Computed values

Task: estimate the rev-vdW-DF2 result for the band of the Si-O stretch of O bonded to Hf and Si (mixed with the Si-O stretch of OH bonded to Si; motion of the slab's own bonds; the higher in wavenumber of 2 such; one mode per cell) at the reacting site after the step O-H* + O-Hf(C5H5)(NMe2)2* → (O)2Hf(C5H5)(NMe2)* + HNMe2 (earlier: HfCp(NMe2)3 binds at O-H and loses NMe2 as HNMe2) on amorphous SiO2 with 4.1 OH per nm² (1.5 nm² cell) (remark: one small patch, and a learned potential made the glass; the product may have lower forms).
Answer: bond length averaged over the stretching bonds 1.630 Å

Task: estimate the r²SCAN+rVV10 result for the band of the Ru-C stretch of CH bonded to two C and Ru (mixed with the motion of the slab's own bonds; Ru-Si stretch of Si bonded to Ru and four Si; the lower in wavenumber of 2 such; one mode per cell) at the reacting site after the step Si-H* + RuCp2 → Si-Ru(C5H5)* + CpH on Si(100)-(2×1), with one H on each dimer atom (1.2 nm² cell) (remark: the product may have lower forms).
Answer: bond length averaged over the stretching bonds 2.221 Å and bond-projected interatomic force constant in Cartesian coordinates 4.9 eV/Å²